Simulation summary

PBEsol + Landauer transport run on the fcc Cu(111) / 7 atomic planes of N-terminated rock-salt TaN(111) / fcc Cu(111) junction, listed from the bottom up, matched at 13:9:13 surface cells, strained by up to 1.5%, each crystal's close-packed rows turned from the last one's by 14° then 14°, the two leads aligned (remark: the same calculation in r2SCAN missed its lab check on sharp joins of pure metals; an idealized interface; a form of nearly equal energy has another resistance; a layer is distorted or partly rebuilt) finished: specific resistance = 15.2 fΩ m², mean electron reflection probability = 94.4 %, Landauer conductance per area = 0.06216 ×10¹⁵ S/m²
r2SCAN+rVV10//rev-vdW-DF2 run on NH3 adsorbed on Ru/Si-terminated CsCl-type RuSi(110) precovered with 10.3 Si per nm², 0.97 nm² cell (remark: the same calculation in rev-vdW-DF2 missed its lab check on clean surfaces) finished: adsorption energy (negative if bound) = -0.82 eV, change in adsorption energy from the clean surface (positive if weaker) = 0.28 eV
DFT-HSE06 run on bixbyite In2O3 (Ia-3), Mg on In's site next to Zr on In's site, charge +1, spin 1/2, on the In site with 6 O at a mean 2.18 Å and the In site with 6 O at a mean 2.19 Å, about C1 symmetry, nucleus: Mg with 6 O at 2.12 to 2.20 Å, part of the defect, 2.19 Å from the atom with the most spin finished: quadrupole coupling eQVzz/h of ²⁵Mg = 6.19 MHz, field-gradient asymmetry η = 0.18, net spin on the atom (in its Voronoi cell) = -0.005 electrons, net s spin on the atom (in its PAW sphere) = -0.001 electrons, net p spin on the atom (in its PAW sphere) = -0.001 electrons
ωB97M-V/SMD//B3LYP-D4 with no outer waters run on aqueous [NiI2(H2O)4], octahedral, triplet finished: Wiberg bond order from Ni to I = 0.27, Wiberg bond order from Ni to water = 0.16